{"formula": "In2AlN2As", "sg": "Imm2", "case": "(100) surface, 7.3 Å film", "xc": "rev-vdW-DF2", "ionization potential (IP) [eV]": 5.4}
{"formula": "Z-phase TaCrN", "xc": "MACE-MPA-0 (machine-learned potential)", "G_Hill [GPa]": 122.5, "aggregate Young's modulus Y (VRH) [GPa]": 318.8, "C11 [GPa]": 501.7, "C12 [GPa]": 231.1, "C13 [GPa]": 167.8, "C33 [GPa]": 339.6}
{"formula": "(100) tetragonal MgGa2GeN4 surface", "sg": "I-42m, No. 121", "case": "11.4 Å film", "xc": "PET-OMat-S (machine-learned potential)", "γ_surf [J m-2]": 2.8}
{"formula": "orthorhombic Na2PtS2", "sg": "Immm, No. 71", "xc": "PBEsol", "remark": "without LO-TO splitting", "highest-frequency Γ mode without LO–TO splitting [cm^-1]": 354}